amorphous In-Ga-O with In:Ga = 3:1, O atom (bonded to 4 In at 2.08 to 2.28 Å), defect-free, quenched sample 1; LAK on r2SCAN geometries (remark: such values missed their lab check; a learned potential made the glass); ¹⁷O NMR quadrupolar coupling parameter C_Q 1.67 MHz
amorphous Ta2O5 with 4.7 OH per nm², reaction MoOCl4 → MoOCl3* + Cl* (with one of the surface's O pulled off it and onto the Mo), 1.27 nm² cell, gas at 10 Pa; transition-state theory on HSE06-D3(BJ)//r2SCAN+rVV10 (remark: r2SCAN+rVV10 missed its lab check on sticking probabilities; a lower path may exist; includes a surface proton's move; one patch of a glass that a learned potential made; other bonds change too; the product can fall back, so it assumes a further step that takes 1 s; the slab has a lower form; with estimated vibrations); log10 of the net rate per site in s⁻¹ at 150 °C, for this reaction in the absence of competing ones 4.1; log10 of the net rate per site in s⁻¹ at 250 °C, for this reaction in the absence of competing ones 3.5; log10 of the net rate per site in s⁻¹ at 350 °C, for this reaction in the absence of competing ones 2.8; log10 of the net rate per site in s⁻¹ at 450 °C, for this reaction in the absence of competing ones 1.1